Computed values

formula	system	functional	remark	result
gas-phase reaction Al(C2H5)2(hfac) → Al(CF2C(O)CHC(CF3)O)(C2H5) + CH3CH2F	hfac: hexafluoroacetylacetonate	ωB97M-V//PBE0-D3(BJ)	not checked against measurements	reaction enthalpy at 298 K 112.6 kJ/mol
the second intermediate in the aqueous cleavage of the Si-Si bond of Si(SiH3)(OH)2-SiH3 (a cluster model of silicon) by water (helped by F⁻)	3 further explicit waters, etchant at 1 mol/L, associative path; at this point: with the bond broken and a new group on the center	B3LYP-D4/C-PCM	-	Si-Si distance (bond to the leaving group) 4.318 Å
gaseous Mo(NH2)4	name: tetraamidomolybdenum	ωB97X-D3(BJ)	-	Hirshfeld charge on the Mo atom 0.68 e; Hirshfeld charge on each amido ligand -0.17 e
two-atom system of uncharged Na and Ta in free space	sign convention: + for a positive Ta end, state: lowest found	scalar-relativistic r2SCAN	-	dipole moment (2 Å apart) -2.90 D; dipole moment (2.2 Å apart) -3.52 D; dipole moment (2.4 Å apart) -3.68 D; dipole moment (2.6 Å apart) -3.90 D
amorphous HfO2 with 6.7 OH/nm²	tetrakis(ethylmethylamido)hafnium adsorbed on a full inhibitor layer of (dimethylamino)trimethylsilane (bound by SiMe3(NMe2) + H* → SiC3H9* + C2H7N; 2.5 per nm²), less one molecule per cell,, cell footprint 1.19 nm², gas pressure set to 10 Pa	transition-state theory on ωB97M-V//r2SCAN+rVV10	not checked against measurements; crowded by its periodic images; one patch of a glass that a learned potential made; with estimated vibrations	log10 of the equilibrium fractional coverage by the intact molecule, ignoring reactions (250 °C) -4.0
decomposition of surface-bound BH3 to surface-bound BH2 and H on Rh(111) with 4.0 coadsorbed Cl atoms per nm²	periodic surface cell of 1.01 square nanometres	harmonic transition-state theory on RPBE//rev-vdW-DF2	any barrier to entering the layer is left out	log10 of the reaction probability per collision from the gas (300 °C, if the layer doesn't block it) 0.0
amorphous oxide with a metal composition of In:Ga:Zn = 3:1:2	Zn atom (bonded to 4 O at 1.95 to 2.12 Å), pristine, quenched model 3	r2SCAN with semicore states	such values missed their lab check; a learned potential made the glass	quadrupole coupling C_Q of ⁶⁷Zn 36.0 MHz
SiHOCH3 adsorbed on Si-terminated TaSi2(10-12)	-	rev-vdW-DF2	the surface itself rearranges	net Bader charge on the adsorbate -0.28 e; work function change on adsorption (one adsorbate per 1.53 nm²) -0.27 eV; highest harmonic wavenumber of the adsorbate 3025 cm-1